First-principles data

bismuth diselenide (C2/m, #12) by HSE => theoretical smallest direct band-gap energy Eg,dir 1.60 eV
Fe2GeO5 (P42/mbc, #135) by HSE => theoretical smallest direct band-gap energy Eg,dir 3.62 eV, crystallographic density Dx 4.94 g/cm³, energy relative to the most stable decomposition products 82 meV per atom
praseodymium trihydride (Pnma, #62) by r²SCAN (remark: 4f moments left out) => total magnetic moment per atom 0.0 μ_B/atom
Cu2ZnMn(AsO4)2 (C2/m, #12) by r2SCAN+U => modulus of elasticity in shear 44 GPa, tensile modulus 119 GPa
fcc iridium (Fm-3m, #225) by r²SCAN => modulus of elasticity in shear 239 GPa, tensile modulus 593 GPa [measured: shear modulus 210 GPa (fcc, 298 K, annealed), Young's modulus 510 GPa (in tension)]
Mn2Ru2Al (I4/mmm, #139) by r²SCAN => ΔEf -0.4 eV per atom
H-phase Ti2AlN by r²SCAN => total magnetic moment per atom 0.0 μ_B/atom
ordered Mg0.125Hg0.875Te (F-43m, #216) by r2SCAN+rVV10 => bulk modulus 42 GPa